GGA-PBE run on zinc-blende GaAs [F-43m] finished: net magnetization = 0.00 μB per atom